DFT results

Crystal & Symmetry & System & Theory & Remark & Result \\
\hline
GePV & No. 107 & - & PBEsol & - & density of states within about 0.2 eV of the Fermi energy 0.465 states/eV per atom; mean Fermi velocity ⟨v_F⟩ 3.295 10⁵ m/s; G_VRH 120.6 GPa; Hill-averaged Young's modulus 285.6 GPa; C11 315.8 GPa; C12 105.0 GPa \\
ErIr4Mn & No. 216 & in the ErMnCo4 lattice & TASK & - & density of states within about 0.2 eV of the Fermi energy 0.755 states/eV per atom; DOS spin polarization near E_F -18.01 %; maximum atom-resolved spin moment 4.184 μB \\
1T-PtTe2 & - & - & r2SCAN & - & density of states within about 0.2 eV of the Fermi energy 0.377 states/eV per atom; mean Fermi velocity ⟨v_F⟩ 5.079 10⁵ m/s \\
Ba2Cl2SiSr & No. 71 & - & LDA & - & density of states within about 0.2 eV of the Fermi energy 0.331 states/eV per atom \\
AlBTa & No. 63 & in the MoAlB lattice & optPBE-vdW & - & density of states within about 0.2 eV of the Fermi energy 0.349 states/eV per atom \\
CrB-type BNb & - & - & optB86b-vdW & - & density of states within about 0.2 eV of the Fermi energy 0.239 states/eV per atom; mean Fermi velocity ⟨v_F⟩ 5.941 10⁵ m/s \\
ordered MoSe0.5Te1.5 & No. 6 & uniaxial strain ε = -3% along [100] & HSE06+D3(BJ) & - & density of states within about 0.2 eV of the Fermi energy 0.147 states/eV per atom; E(ε) − E(0) 9.931 meV per atom; axial stress under uniaxial loading (tensile positive) -4.442 GPa \\
MoVIr2 & P4/mmm & - & PBEsol & - & density of states within about 0.2 eV of the Fermi energy 0.901 states/eV per atom; mean Fermi velocity ⟨v_F⟩ 4.510 10⁵ m/s; G_VRH 158.5 GPa; Hill-averaged Young's modulus 407.9 GPa; C11 612.5 GPa; C12 93.23 GPa \\
Al2AsNi3 & No. 166 & in the Mg2Ni3As lattice & r2SCAN & doubtful: the average over energy may be far from the value at the Fermi level itself, and can even change the other way & density of states within about 0.2 eV of the Fermi energy 0.500 states/eV per atom \\
AlB2-type B2Sc & - & - & LDA & - & density of states within about 0.2 eV of the Fermi energy 0.310 states/eV per atom; mean Fermi velocity ⟨v_F⟩ 5.979 10⁵ m/s \\
Co2Cu2NiPt & No. 123 & - & WC & - & density of states within about 0.2 eV of the Fermi energy 1.159 states/eV per atom; DOS spin polarization near E_F -70.39 %; maximum atom-resolved spin moment 1.669 μB \\
S2Se2SnTi & No. 6 & external pressure of 2 GPa & HSE06+D3(BJ) & - & density of states within about 0.2 eV of the Fermi energy 0.097 states/eV per atom \\
CTaTi3 & No. 221 & - & HISS & - & density of states within about 0.2 eV of the Fermi energy 0.769 states/eV per atom \\
BGa2N2Sb & No. 8 & - & r2SCAN & - & density of states within about 0.2 eV of the Fermi energy 0.131 states/eV per atom \\
Y2Ir2In & Immm & - & optB86b-vdW & - & density of states within about 0.2 eV of the Fermi energy 0.685 states/eV per atom \\
SiTiZn2 & No. 123 & under biaxial strain of +1% in the (001) plane & HSE06 & - & density of states within about 0.2 eV of the Fermi energy 0.207 states/eV per atom; mean Fermi velocity ⟨v_F⟩ 8.569 10⁵ m/s; E(ε) − E(0) 2.562 meV per atom; direction-averaged in-plane stress σ_ip (positive for tension) 2.767 GPa \\